First-principles data

## hexagonal GaN, $\mathrm{Be_{Ga}}$–$\mathrm{Fe_{Ga}}$, charge -1, spin 5/2, about C1 symmetry, nucleus: Ga with 4 N at 1.94 to 1.96 Å, 3.21 Å from the atom with the most spin, mean of 2 alike
hybrid DFT (HSE06) results
remark: the isotropic part lacks core polarization
⁶⁹Ga A-tensor eigenvalue of least magnitude: 4.71 MHz
gallium-69 hyperfine parameter along the principal axis of second-strongest coupling: 5.49 MHz
gallium-69 hyperfine parameter along the principal axis of strongest coupling: 7.67 MHz